{"formula": "an extra Mo atom in amorphous ZrO2", "case": "charge 0, mean over cells", "xc": "PBEsol on r2SCAN geometries", "remark": "not checked against measurements; a learned potential made the glass; an electronic state is unsure", "effective migration barrier over 10 Å, measured from the lowest site [eV]": 3.23}
{"formula": "Pt atom dissolved interstitially in amorphous Si₂N₂O", "case": "q = 0, cell-to-cell mean", "xc": "HSE06 on r2SCAN geometries", "remark": "not checked against measurements; a learned potential made the glass; the guest binds to a flaw of the glass in some cells", "effective migration barrier over 10 Å, measured from the lowest site [eV]": 3.03}
{"formula": "Ir atom dissolved interstitially in amorphous TiO₂", "case": "q = +3, cell-to-cell mean", "xc": "DD-PBE0 on r2SCAN geometries", "remark": "not checked against measurements; a learned potential made the glass", "effective migration barrier over 10 Å, measured from the lowest site [eV]": 3.23}
{"formula": "K atom dissolved interstitially in amorphous ZnSnO₃", "case": "q = +1, cell-to-cell mean", "xc": "DD-PBE0 on r2SCAN geometries", "remark": "not checked against measurements; a learned potential made the glass", "effective migration barrier over 10 Å, measured from the lowest site [eV]": 2.65}
{"formula": "Ru atom dissolved interstitially in amorphous GeO₂", "case": "q = +1, cell-to-cell mean", "xc": "HSE06 on r2SCAN geometries", "remark": "not checked against measurements; a learned potential made the glass; an electronic state is unsure", "effective migration barrier over 10 Å, measured from the lowest site [eV]": 2.16}
{"formula": "Co atom dissolved interstitially in amorphous TiSi₂O₆", "case": "q = 0, cell-to-cell mean", "xc": "HSE06 on r2SCAN geometries", "remark": "not checked against measurements; a learned potential made the glass; charge or spin leaves the guest in some cells", "effective migration barrier over 10 Å, measured from the lowest site [eV]": 0.49}
{"formula": "extra Ag atom in borosilicate glass with four B to 15 Si", "case": "q = +1, cell-to-cell mean", "xc": "DD-PBE0 on r2SCAN geometries", "remark": "not checked against measurements; the glass is a bond-switching model", "effective migration barrier over 10 Å, measured from the lowest site [eV]": 0.42}
{"formula": "an extra Zn atom in amorphous MgSiO3", "case": "charge +2, mean over cells", "xc": "HSE06 on r2SCAN geometries", "remark": "not checked against measurements; a learned potential made the glass; a lower path may be missing", "effective migration barrier over 10 Å, measured from the lowest site [eV]": 2.59}
{"formula": "Ni atom dissolved interstitially in amorphous Si₂N₂O", "case": "q = 0, cell-to-cell mean", "xc": "DFT-r2SCAN", "remark": "not checked against measurements; a learned potential made the glass", "effective migration barrier over 10 Å, measured from the lowest site [eV]": 2.36}